Simulation summary

Crystal  Symmetry  Case  Functional  Remark  Mode I critical stress intensity factor from the Griffith criterion, minimized over crack-front directions [MPa m^0.5]  Griffith K_Ic for the toughest crack-front direction [MPa m^0.5]
CeO2  Fm-3m  cleavage on the (311) plane, fluorite-type structure  r²SCAN  this method missed its lab check; the clean faces are a reconstruction, which may need heat to form; leaves out plastic flow and lattice trapping  0.78  0.80